First-principles data

Formula	Case	Theory	Remark	Initial-state Zn 1s core-level shift (CLS) from the mean Zn binding energy in the defect-free film [eV]	Change in the atom's initial-state Zn 1s binding energy on introducing the defect [eV]
amorphous In-Ga-Zn oxide (In:Ga:Zn = 1:1:4)	Zn atom (bonded to 4 O; to 3 O without the defect; 2.59 Å from the defect) at an O vacancy holding two H (charge +2; as one H on metal and a hydroxyl; the missing O was bonded to 1 In, 1 Ga and 2 Zn; nearest metals Ga at 1.9 Å, Zn at 2.0 Å, In at 2.6 Å, Ga at 3.3 Å and Zn at 3.5 Å)	r²SCAN	not checked against measurements; a learned potential made the glass; the structure isn't a minimum in HSE06; without the cell's charged background, about 0.2 eV higher per unit of positive charge; with the core hole its sign may differ	0.50	0.06